WC run on Co2HfGa in P4/mmm, -3% biaxial strain in the (001) plane finished: density of states within about 0.2 eV of the Fermi level = 0.499 states/eV per atom, mean Fermi velocity = 3.743 10⁵ m/s
DFT (r2SCAN) run on Hf3TiCN3 in #71 finished: density of states within about 0.2 eV of the Fermi level = 0.293 states/eV per atom
DFT (r2SCAN) run on Sn2PbSi in I-42d, +2% uniaxial strain along [110], other dimensions held finished: density of states within about 0.2 eV of the Fermi level = 0.054 states/eV per atom, energy relative to the unstrained cell = 3.294 meV/atom, uniaxial stress, positive in tension = 1.604 GPa
HSE12 run on Y4Al2O in #139, constrained to the Y4In2O lattice (remark: doubtful: the average over energy may be far from the value at the Fermi level itself, and can even change the other way) finished: density of states within about 0.2 eV of the Fermi level = 0.179 states/eV per atom
DFT (r2SCAN) run on PtSeTe in #164 finished: density of states within about 0.2 eV of the Fermi level = 0.358 states/eV per atom
AM05 run on Pd2B in #194 finished: density of states within about 0.2 eV of the Fermi level = 0.537 states/eV per atom
WC run on RhP in Pnma, on the lattice of CoP finished: density of states within about 0.2 eV of the Fermi level = 0.299 states/eV per atom
HSE03 run on HfZrTi2Si2 in #8 finished: density of states within about 0.2 eV of the Fermi level = 0.385 states/eV per atom